{"compound": "amorphous Al2O3 film on a β-Ga2O3(-201) substrate", "system": "O atom (bonded to 3 Al at 1.76 to 1.84 Å; 2.4 Å from the defect's centre; 1.0 Å into the amorphous Al2O3 from the interface) at an O vacancy (charge 0; 1.9 Å into the amorphous Al2O3 from the interface) in a stack", "method": "HSE06 ΔSCF", "remark": "atoms' shifts narrowly missed their lab check; one small model of the interface; the glass has partly ordered", "O 1s CLS vs. the same atom with the defect absent [eV]": -0.09}
{"compound": "pristine (100) face of TiN", "system": "ordered monolayer of the carboxylic acid C12H24O3 (R-COOH → RCOO* + ½ H2, R = 11-hydroxyundecyl), Γ = 3.2 molecules nm⁻², 2/cell", "method": "BEEF-vdW on rev-vdW-DF2 geometries", "remark": "not checked against measurements", "reaction energy per molecule relative to the uncoated surface and gas-phase molecules (negative = favorable) [eV]": -2.83, "work function of the surface without the monolayer [eV]": 3.14}
{"compound": "interstitial H near the interface of Si2N2O on Si(001)", "system": "0.1 Å into the amorphous Si2N2O from interface 2, bonded to 1 N at charge +1, bonded to 1 Si at charge -1, Fermi level at the VBM of Si, against H2 molecules", "method": "r²SCAN", "remark": "one site in one model; its depth differs with its charge; not checked against measurements", "formation energy of the defect with charge q = +1 [eV]": -0.02, "formation energy of the defect with charge q = -1 [eV]": 1.30}
{"compound": "Al3Sc", "space_group": "Pm-3m", "system": "randomly placed Ti atoms on Sc sites, 12.0 per 100 lattice sites, or 48% of the Sc sites", "method": "r2SCAN on PBEsol geometries", "density of states at the Fermi level [states/(eV atom)]": 0.34}
{"compound": "amorphous InGaZnO_x (In/Ga/Zn molar ratio 1/4/1)", "system": "O atom (bonded to 2 Ga and 1 Zn; 3.25 Å from the defect) at an O vacancy holding one H (charge -1; as H on metal; the missing O was bonded to 1 In, 2 Ga and 1 Zn; nearest metals Ga at 1.7 Å, Zn at 2.1 Å, In at 2.3 Å, Ga at 2.6 Å and Ga at 3.4 Å)", "method": "LAK on r2SCAN geometries", "remark": "such values missed their lab check; a learned potential made the glass; metals trap two of the electrons, and in HSE06 such forms are almost never as stable as charge +1; includes a lasting rearrangement of the glass; the sign means little, as η is near 1", "oxygen-17 quadrupolar coupling C_Q [MHz]": 3.58}
{"compound": "reaction Ni(iPr-dad)2* → Ni(iPr-dad)* + iPr-dad* on Al/Ni-terminated NiAl(110) precovered with 7.3 CH3 per nm²", "system": "1.64 nm² cell, iPr-dad: 1,4-diisopropyl-1,4-diazabutadiene", "method": "harmonic transition-state theory on RPBE//rev-vdW-DF2", "remark": "may be too fast, as any rise to the separated fragments isn't counted; the reactant is unbound in this method, so this means little", "decadic logarithm of the forward rate coefficient in s⁻¹ at 200 °C": -10.9, "decadic logarithm of the forward rate coefficient in s⁻¹ at 300 °C": -6.7, "decadic logarithm of the forward rate coefficient in s⁻¹ at 400 °C": -3.7}
{"compound": "amorphous Ga-Zn oxide (Ga:Zn = 2:1)", "system": "Ga atom (bonded to 4 O; 2.96 Å from the defect) at an O vacancy holding one H (charge -1; as H on metal; the missing O was bonded to 2 Ga and 1 Zn; nearest metals Ga at 1.4 Å, Zn at 1.8 Å, Ga at 2.2 Å, Ga at 3.1 Å and Ga at 3.2 Å)", "method": "LAK on r2SCAN geometries", "remark": "such values missed their lab check; a learned potential made the glass; metals trap two of the electrons", "⁷¹Ga quadrupole coupling C_Q (eQV_zz/h) [MHz]": 23.5}
{"compound": "amorphous Ga-Zn oxide (Ga:Zn = 1:2)", "system": "O atom (bonded to 1 Ga and 3 Zn; 2.58 Å from the defect) at an O vacancy with one H 3.9 Å away (charge -1; as H on metal; the missing O was bonded to 4 Zn; the metals nearest to the vacant site are Zn at 1.6 Å, Zn at 1.8 Å, Zn at 1.9 Å, Zn at 2.1 Å and Zn at 2.9 Å)", "method": "r²SCAN", "remark": "not checked against measurements; a learned potential made the glass; it may ionize in a larger cell; metals trap two of the electrons, and in HSE06 such forms are almost never as stable as charge +1; without the cell's charged background, about 0.2 eV higher per unit of positive charge; with the core hole its sign may differ", "initial-state oxygen 1s core-electron binding energy minus its mean value in the film without defects [eV]": -0.20, "O 1s BE shift (initial state only, same atom, defective minus pristine) [eV]": -0.21}
{"compound": "amorphous InGaZnO_x (In/Ga/Zn molar ratio 1/3/2)", "system": "O atom (bonded to 1 In, 1 Ga and 1 Zn; 3.52 Å from the defect) at an O vacancy with one H 2.6 Å away (charge -1; as H on metal; the missing O was bonded to 1 Ga and 3 Zn; the metals nearest to the vacant site are Ga at 1.5 Å, Zn at 1.7 Å, Zn at 1.8 Å, Zn at 3.0 Å and Ga at 3.3 Å)", "method": "r²SCAN", "remark": "such values missed their lab check; a learned potential made the glass; metals trap two of the electrons, and in HSE06 such forms are almost never as stable as charge +1", "oxygen-17 quadrupolar coupling C_Q [MHz]": 5.01, "EFG tensor asymmetry": 0.36}
{"compound": "amorphous ternary oxide containing indium and zinc in a mole ratio of 1 to 1", "system": "O atom (bonded to 2 In and 1 Zn; 3.98 Å from the defect) at an O vacancy with one H 2.2 Å away (charge -1; as H on metal; the missing O was bonded to 2 In and 1 Zn; the metals nearest to the vacant site are Zn at 1.7 Å, In at 1.7 Å, In at 1.9 Å, Zn at 3.1 Å and Zn at 3.5 Å)", "method": "HSE06 on r2SCAN geometries", "remark": "such values missed their lab check; a learned potential made the glass; it may ionize in a larger cell; metals trap two of the electrons, and in HSE06 such forms are almost never as stable as charge +1", "oxygen-17 quadrupolar coupling C_Q [MHz]": 5.31}
{"compound": "a shorted capacitor of wurtzite Al0.67Sc0.33N (0001) between Mo(110) electrodes", "system": "8 cation planes thick, ordered alloy with zigzag chains of the rarer cation, bcc Mo strained to fit the film, abrupt single-domain model, with W in place of the metal of the electrode's first plane at its top interface, polarized away from the top interface, at the interface that the polarization points toward", "method": "r2SCAN+rVV10", "remark": "not checked against measurements", "2D density of N(film)···Mo(electrode) close contacts [per nm²]": 1.2, "shortest N(film)–Mo(electrode) distance [angstrom]": 2.64, "average length of interfacial contacts between N atoms of the film and Mo atoms of the electrode [angstrom]": 2.64, "2D density of Al(film)···Mo(electrode) close contacts [per nm²]": 14.5, "shortest Al(film)–Mo(electrode) distance [angstrom]": 2.76, "average length of interfacial contacts between Al atoms of the film and Mo atoms of the electrode [angstrom]": 2.91}
{"compound": "aqueous-phase Si–Si bond scission by water (aided by NH3) in the SiH2(OH)-SiH3 cluster model of Si", "system": "3 extra explicit H2O, [etchant] = 1 M, associative pathway", "method": "ωB97M-V/C-PCM//B3LYP-D4", "remark": "this method missed its lab check", "Gibbs energy ΔG of the post-reactive complex relative to the reactants at infinite separation (25 °C) [kJ mol⁻¹]": -80.7}
{"compound": "α-quartz GeO2", "system": "Si_{Ge}-Si_{Ge}, charge 0, C1 symmetry, local vibrational mode: the 13th highest of 16, in a phonon gap", "method": "r²SCAN", "remark": "its lab check passed, but had no case like this", "harmonic isotope shift for ²⁸Si → ³⁰Si at both Si atoms of the defect [cm-1]": -1.9}
{"compound": "wurtzite ZnO", "space_group": "P63mc", "system": "Cu on Zn's site next to S on O's site, charge +1, spin 1, about Cs symmetry, nucleus: Cu with 3 O at 1.88 to 1.90 Å and 1 S at 2.24 Å, part of the defect and with the most spin", "method": "PBEsol on HSE06 geometries", "remark": "transition-metal guests' couplings missed their lab check; another electronic state than HSE06's; the orbital term is left out, and may be large", "dipolar ⁶³Cu hyperfine coupling A_dip (A∥ = A_iso + 2A_dip) [MHz]": -14.8}
{"compound": "O-site F dopant in a-InGaZnO4 (270 K/ps quench)", "system": "where the host O had bonds of 1.80 Å to Ga and 2.16 and 2.17 Å to In, Fermi level at the bottom of the conduction band, with respect to 1/2 F2 and 1/2 O2", "method": "DD-PBE0", "remark": "a learned potential made the glass; not checked against measurements; one site in one model; includes a lasting rearrangement of the glass", "formation energy at charge +1 [eV]": -0.35}
{"compound": "Pca2₁ Hf0.75Zr0.25O2 with 12.5% Y on cation sites, compensated by vacancies on 3.12% of O sites", "system": "fully relaxed, one Hf21Zr7Y4O62 SQS, uniform shift-across (SA) switching path through Pbcm, O passing through the cation planes", "method": "r²SCAN", "remark": "the same calculation in r2SCAN+rVV10 missed its lab check; real films switch at far lower fields", "Ec (intrinsic, max. path slope, forward) [MV/cm]": 23.5, "intrinsic switching field from the maximum slope of the energy path, backward [MV/cm]": 30.9}
{"compound": "amorphous In-Ga-Zn oxide (In:Ga:Zn = 2:3:1)", "system": "Ga atom (with a share of the trapped electrons; neighbours O at 1.88, 1.91 and 1.96 Å; nearest metal In at 2.65 Å; 3.05 Å from the defect) at interstitial H (charge -1; as a hydroxyl; nearest metals Ga at 2.4 Å, Zn at 2.6 Å, In at 2.8 Å, Ga at 3.0 Å and Ga at 3.1 Å)", "method": "HSE06 ΔSCF on r2SCAN geometries", "remark": "not checked against measurements; a learned potential made the glass; metals trap two of the electrons, and in HSE06 such forms are almost never as stable as charge +1; includes a lasting rearrangement of the glass; without the cell's charged background, about 0.2 eV higher per unit of positive charge", "Ga 2p core-level binding energy shift relative to the Ga average in the defect-free film [eV]": -0.32}
{"compound": "added Ir atom in a-Si:H (H content 10 at.%)", "system": "charge state +1, EF at midgap, averaged over the lowest-energy site of each cell", "method": "r²SCAN", "remark": "not checked against measurements; a learned potential made the glass; the glass settled further in some cells", "solution energy relative to bulk Ir [eV]": -0.87, "solution energy with a gas-phase Ir atom as reference [eV]": -7.97}
{"compound": "InAl3P4", "space_group": "P-43m", "system": "Ru on Al's site, an ordered alloy", "method": "HSE06", "E_ZPL (electron capture, initial charge +1) [eV]": 1.48, "lattice relaxation energy for electron capture by the +1 charge state [eV]": 0.21, "mean phonon energy ħω for electron capture at q = +1 [meV]": 36, "lower bound on the electron–phonon coupling strength (Huang–Rhys S) for electron capture at defect charge +1": 5.7, "classical electron capture barrier for charge state +1 [eV]": 1.93, "emission peak energy for radiative electron capture in charge state +1 [eV]": 1.27}
{"compound": "4H-SiC(0001), with one OH on each top Si atom", "system": "ordered monolayer of the aminosilane C16H21NSi (O-H* + R-SiMe2(NMe2) → O-SiMe2R* + HNMe2, R = biphenyl-4-yl), Γ = 3.05 molecules nm⁻², 2/cell", "method": "optB88-vdW on rev-vdW-DF2 geometries", "remark": "not checked against measurements; on the hexagonally stacked one of this polytype's two terraces", "reaction energy per molecule relative to the uncoated surface and gas-phase molecules (negative = favorable) [eV]": -0.70}
{"compound": "Hf-site Fe in free-standing 1T-HfSe2 single layer", "method": "dielectric-dependent range-separated hybrid r2SCAN", "favored charge state with the Fermi energy at the gap centre [e]": -1, "most positive thermodynamically stable charge [e]": 0.00, "q_min (stable charge states) [e]": -2}
{"compound": "La- and V-codoped o-Hf0.5Zr0.5O2 (Pca2₁), La at 9.38% and V at 9.38% of the cation sublattice", "system": "cell and ions relaxed to zero stress, single Hf13Zr13La3V3O64 SQS cell, single-domain state, 1 along the long axis, 3 along P measured from the fluorite phase", "method": "r²SCAN", "remark": "not checked against measurements; the polar phase is strongly distorted; functionals disagree widely", "e33 piezoelectric coefficient [C/m²]": -3.02}
{"compound": "lone nitrogen adatom on otherwise adsorbate-free β-Si3N4(0001)", "method": "r2SCAN+rVV10", "remark": "not checked against measurements; a lower site may have been missed; the surface is metastable, as it has a lower form", "energy change on adsorbing an isolated atom on the surface (negative if bound) [eV]": -3.555}
{"compound": "amorphous InGaZnO_x (In/Ga/Zn molar ratio 3/1/1)", "system": "O atom (bonded to 4 In; 2.84 Å from the defect) at an O vacancy with one H 2.8 Å away (charge -1; as H on metal; the missing O was bonded to 3 In; the metals nearest to the vacant site are In at 1.6 Å, In at 1.8 Å, In at 2.3 Å, In at 3.2 Å and Ga at 3.6 Å)", "method": "r²SCAN", "remark": "not checked against measurements; a learned potential made the glass; it may ionize in a larger cell; metals trap two of the electrons, and in HSE06 such forms are almost never as stable as charge +1; without the cell's charged background, about 0.2 eV higher per unit of positive charge; with the core hole its sign may differ", "initial-state oxygen 1s core-electron binding energy minus its mean value in the film without defects [eV]": -0.14, "O 1s BE shift (initial state only, same atom, defective minus pristine) [eV]": 0.08}